Task: estimate the HSE06 result for ThCr2Si2-type HoFe2Si2 (I4/mmm).
Answer: D(E) averaged from about 0.2 eV below to about 0.2 eV above EF 0.225 states/eV per atom, spin polarisation near the Fermi level -2.51 % and maximum site-projected spin moment 4.003 μ_B